Simulation summary

Q: What does r2SCAN meta-GGA give for interstitial N at the coincidence interface of NiAl(110) with N-terminated wurtzite AlN(000-1) (one solute atom per 0.93 nm², matched at 8:11 surface cells, rotated by 12.4°, AlN strained by 3.7% and -2.7%) (remark: not checked against measurements; an idealized interface, with no sites tried inside the AlN)?
A: The segregation energy from an interstitial site in bulk NiAl (negative if bound) (most stable site) is -2.21 eV.